AgCu₃In (P1̄, No. 2), neutral copper vacancy (V_Cu) (site 3 of 4), 30-atom cell by HSE06 -> electronic density of states near the Fermi level (within about 0.4 eV) 0.240 states/eV per atom
HfV₂Ga₄ (I4/mmm, No. 139), neutral hafnium vacancy (Vac_Hf), 28-atom cell by HSE06 -> electronic density of states near the Fermi level (within about 0.4 eV) 0.339 states/eV per atom
Hf₄TaSe₁₀ (C2/m, No. 12), neutral interstitial copper (Cuᵢ), 30-atom cell by r2SCAN+rVV10 (remark: doubtful: the cells may differ in a second way, such as a distortion that only some of them made, so their differences needn't come from the stated change) -> electronic density of states near the Fermi level (within about 0.4 eV) 0.210 states/eV per atom
Ag₅Cu₂(100) (C2/m, No. 12), 9.5 Å film by HSE06 -> electronic density of states near the Fermi level (within about 0.2 eV) 0.279 states/eV per atom
BiSb₂GaTe₆ (Cm, No. 8), atomically thin sheet, 2 layers by r2SCAN+D3(BJ)-ATM -> computed energy gap 0.56 eV
Ti₄SiC₂As (P6̄m2, No. 187) by SevenNet-l3i5 (machine-learned potential) -> bulk modulus 139 GPa
Ga4NPAs2 (I-42m) by GFN1-xTB (tight binding) -> G_Hill 36.36 GPa, Young's modulus (Voigt–Reuss–Hill average) 92.46 GPa, c11 104.2 GPa, c12 53.30 GPa, c13 48.80 GPa, c33 97.45 GPa
Cu₂GeSeTe₂ (Imm2, No. 44) by PET-OMat-S (machine-learned potential) -> G_Hill 19.76 GPa, Young's modulus (Voigt–Reuss–Hill average) 52.65 GPa, ν_VRH 0.332, polycrystalline longitudinal sound velocity 3.697 km s⁻¹, S-wave velocity of the polycrystalline material 1.855 km s⁻¹, Debye temperature derived from elastic moduli 209.8 K
SrCaNI (P6₃mc, No. 186) by r²SCAN -> lattice parameter along the a axis 3.906 Å, unit cell dimension c 15.03 Å
AgGa2Al5 (C2/m), neutral Ag-on-Al antisite (site 4 of 4), 32-atom cell by HISS -> electronic density of states near the Fermi level (within about 0.4 eV) 0.288 states/eV per atom
Mg₇Pd₂Ag (P3m1, No. 156) by PBEsol -> electronic density of states near the Fermi level (within about 0.2 eV) 0.411 states/eV per atom
Sc₄InN₃ (P6₃/mmc, No. 194), neutral scandium self-interstitial (Scᵢ), 48-atom cell by r²SCAN -> greatest distance moved by any host atom 0.918 Å